{"formula": "initially bare Au(111), after adsorbing 6.9 O per nm²", "case": "0.87 nm² cell", "xc": "r2SCAN+rVV10", "remark": "a rebuilt layer, which a real surface needn't reach; from a provisional projection", "mean ICOHP of the intact back bonds to Au before the modification (lifted surface Au bonded to 4 O of the added atoms) [eV]": -0.74, "mean ICOHP of the intact back bonds to Au after the modification (lifted surface Au bonded to 4 O of the added atoms) [eV]": -0.06}